First-principles data

YSbO4 (P2/c) by HSE06@PBE -> calculated band-gap energy 4.2 eV